Calculated properties

Ag6O8SSn in I41/amd, +2% (110) biaxial strain, out-of-plane dimension fixed | r²SCAN | E_strain: 4.223 meV atom⁻¹ | ⟨σ∥⟩ (tension positive): 2.586 GPa
C2Ge3Pb in P3m1 | HSE06 (remark: doubtful: it includes the strain energy of another functional's geometry) | formation enthalpy: 0.86 eV atom⁻¹
Pb2CoSbO6 in Fm-3m | rSCAN | D(E) averaged from about 0.2 eV below to about 0.2 eV above EF: 0.510 states/eV per atom | spin polarization near EF: -99.91 % | largest single-site spin moment (m_max): 3.012 μB
Cd2O8Pd2Pt in C2/m | HSE06 | calculated minimum direct band gap: 2.714 eV | median photon energy of the optical transitions: 5.913 eV